First-principles data

Within HSE06 hybrid DFT, the (010) surface plane of LaTl5Te4 (C2/m) (9.2-Å-thick slab) is found to have a calculated band-gap energy of 1.66 eV. A sheet of Sn2S3Se (P-1) (2 layers) was studied in r2SCAN+rVV10, where its electron affinity χ equals 5.31 eV.